Crystal & Symmetry & System & Theory & Remark & Result \\
\hline
Rh & Fm-3m & open step along [11-2] on the (111) surface, unreconstructed, one layer high & DFT (PBEsol) & the same calculation in r2SCAN+rVV10 missed its lab check & step energy per unit length relative to that of the close-packed B step (triangular microfacet), as a ratio 1.20; formation energy per unit step length extrapolated to the non-interacting step limit from terrace widths between 5.3 and 13.3 Å 231.4 meV/Å \\
NiAl & Pm$\bar{3}$m & [1$\bar{1}$0] step on the (110) surface, unreconstructed, monatomic height & r²SCAN+rVV10 on rescaled PBEsol geometries & this method missed its lab check & step energy ratio β/β_[001] (per unit length) 1.17; formation energy per unit step length extrapolated to the non-interacting step limit from terrace widths between 5.7 and 14.3 Å 118.6 meV/Å \\
Ta & Im$\bar{3}$m & [1$\bar{1}$1] step on the (110) surface, unreconstructed, monatomic height & LDA on rescaled PBEsol geometries & the same calculation in r2SCAN+rVV10 missed its lab check & step energy ratio β/β_[001] (per unit length) 1.20; formation energy per unit step length extrapolated to the non-interacting step limit from terrace widths between 6.7 and 14.7 Å 181.0 meV/Å \\
Mo & Im-3m & step along [01-1] (that of faces tilted towards (111)) on the (211) surface, unreconstructed, one layer high & LDA on rescaled PBEsol geometries & the same calculation in r2SCAN+rVV10 missed its lab check; not converged with the slab's thickness or the k-mesh; depends on the convention for the terraces' area, here their perpendicular projection & step energy ratio β/β_[$\bar{1}$11] (per unit length) 1.12; formation energy per unit step length extrapolated to the non-interacting step limit from terrace widths between 6.3 and 14.4 Å 82.2 meV/Å \\